Calculated properties

Formula & Case & Functional & Remark & Result \\
\hline
B diffusion toward the bulk at the Ta(110) surface & 1.6 B atoms/nm², from its most stable site up to 2.15 Å deep to that 2.15 to 4.3 Å deep & r²SCAN+rVV10 on rescaled rev-vdW-DF2 geometries & not checked against measurements & ZPE-uncorrected overall barrier 1.63 eV \\
prereaction complex for MoO2Cl2(g) + C6H5OH(g) → MoO2(OC6H5)Cl(g) + HCl(g) & singlet; second reactant: a molecular model of a phenolic hydroxyl; surface modeled: an oxidised carbon mask, or a resist & PBE0-D3(BJ)//ωB97X-D3(BJ) & not checked against measurements & H_rel (298 K, separated reactants as zero) -28.5 kJ/mol \\